Computed values

Compound	Symmetry	Case	Functional	Remark	Result	measured
(11-20)-oriented ordered Hg0.5Zn0.5Se surface	P3m1, no. 156	8.3 Å film	PBE	-	electron affinity 4.29 eV	-
Ta2Ba2O7	Imma, no. 74	-	PBE	-	lattice constant a 7.696 Å; lattice constant b 10.78 Å; lattice constant c 8.025 Å	-
BiSbSTe2	R3m	Br substituting for S, 1 in 7	PBE+D3(BJ)	-	substitution energy 0.31 eV	-
MnS	I-4m2, no. 119	-	HSE06	-	computed widest gap near the Fermi level 3.419 eV; computed gap between filled and empty levels 3.419 eV; largest spin moment on one atom 4.250 μB	MnS (α, Fm-3m): ordered moment 5 μB (for Mn, low temperature, neutron diffraction)
Sn3CuO4	Pmm2, no. 25	-	PBE+D3+U	-	density of states within about 0.2 eV of the Fermi level 0.240 states/eV per atom	-
ZrHf2S2Se4	P3m1, no. 156	Cl-on-S substitution (next to 3 Hf), 12.5% Cl	r2SCAN+D3(BJ)	doubtful	net spin moment of the cell 0.160 μB; largest spin moment on one atom 0.038 μB	-
VF2	P42/mnm	neutral F vacancy, under +0.5% of biaxial strain in the (001) plane, 24-atom cell, F-rich	PBEsol	-	defect formation energy 5.64 eV	-
ordered GaSe0.5S0.5	P3m1, no. 156	freestanding sheet, 2 layers	LDA	doubtful	electron affinity 4.79 eV	-
(311)-oriented fcc Cu surface	-	8.5 Å film	LDA	-	mean distance to the nearest neighbour 2.428 Å; distance between the film's outermost nuclei 7.234 Å; shortest distance between two atoms 2.410 Å	-
(010)-oriented ordered Sb2S1.5Te1.5 surface	C2/m, no. 12	8.2 Å film	PBE	-	electron affinity 3.88 eV	-
Sn2Cu3Ag3	Pm, no. 6	-	AM05	doubtful: it includes the strain energy of another functional's geometry	energy of formation 0.01 eV per atom	-
Ge2BiSb3Se8	Cm, no. 8	-	optB88-vdW	doubtful: the gap is so narrow that the bands may be inverted	hole mass (harmonic mean over directions) 0.190 m_e	-
MoSeTe	P21/m, no. 11	freestanding sheet, 5 layers	PBE+D3(BJ)	-	density of states within about 0.2 eV of the Fermi level 0.354 states/eV per atom	-
(11-20)-oriented B2NP surface	R3m, no. 160	7.2 Å film	PBE	doubtful: it includes the strain energy of another functional's geometry	surface energy 0.55 J/m²	-
Mg2AgZn	Fm-3m	neutral Zn-on-Mg antisite, 32-atom cell, from the pure elements	PBE	-	defect formation energy 0.40 eV	-
In6SbAs2P3	P31m, no. 157	Sn-on-In substitution (next to 2 As, 1 P and 1 Sb), 1 in 18	r2SCAN	-	lattice constant a 7.468 Å; lattice constant c 7.038 Å; mean distance from the doped site to its 4 nearest neighbours 2.664 Å; change in volume per atom 0.900 %	-